| crystal | symmetry | system | functional | remark | result | measured |
|---|---|---|---|---|---|---|
| BaTiCuAs2 | #119 | dilute Mn impurity | r2SCAN | it replaces Ti | heat of solution at saturation -0.49 eV; change of volume -0.1 Å³ per solute atom; solute moment -4.0 μB | - |
| NaTa3O8 | Ibam | Ta on Na's site, in the growth that favours it most | r²SCAN with HSE06 band edges | further charges may be stable | formation energy with Fermi level at valence band top (charge +4) -12.27 eV; formation energy with Fermi level at valence band top (charge +3) -8.77 eV | - |
| TiB | Pnma | dilute Ag solute | r2SCAN | it replaces Ti; with a chemical potential of -0.19 eV for the replaced atom | heat of solution from its element 3.03 eV | - |
| Ti5O9 | #1 | - | r²SCAN+U | - | energy of formation -3.24 eV/atom | Ti5O9 (P-1): formation enthalpy -4319.5 kJ/mol, or -3.1978 eV/atom (298 K) |
| Mg2P2Se6 | #148 | - | HSE06 | - | computed layer band gap 3.02 eV | - |
| wurtzite GaN | P63mc | Fe on Ga's site next to Sc on Ga's site | HSE06 | - | binding energy (positive if they attract) (Fermi level at the valence band's top) 0.06 eV; binding energy (positive if they attract) (Fermi level at mid-gap) 0.04 eV; binding energy (positive if they attract) (Fermi level at the conduction band's bottom) 0.09 eV; binding energy (positive if they attract) (between neutral defects) 0.04 eV | - |
| ZrGe2O6(110) slab | #15 | O termination above O and Zr, from the bulk band edges | HSE06 | - | ionization energy 8.39 eV | - |
| C15 NaAu2(100) slab | - | a half layer of Au termination above Na | r2SCAN | - | work function 3.86 eV | - |
| RhVTe4 | Cm | - | r²SCAN+rVV10 | - | net moment 0.00 μB/atom | - |
| Y2ZnS4 | #62 | V_Y defect, Wyckoff position 4c at (0.23, 0.25, 0.49), growth conditions giving the defect its lowest formation energy | r²SCAN with HSE06 band edges | - | formation energy with Fermi level at valence band top (charge +3) 1.49 eV; formation energy with Fermi level at valence band top (charge +1) 2.17 eV; formation energy with Fermi level at valence band top (charge 0) 3.68 eV; formation energy with Fermi level at valence band top (charge -1) 4.85 eV; formation energy with Fermi level at valence band top (charge -2) 5.74 eV; formation energy with Fermi level at valence band top (charge -3) 7.20 eV | - |
| AgZnAlF6 | #163 | Zn_Ag defect | r²SCAN with HSE06 band edges | - | unpaired electrons (charge +1) 0.00; unpaired electrons (charge 0) 1; unpaired electrons (charge -1) 0.00 | - |
| BaCu2SnS4(10-11) slab | #152 | a half layer of Ba termination above S | r2SCAN | - | work function 3.26 eV | - |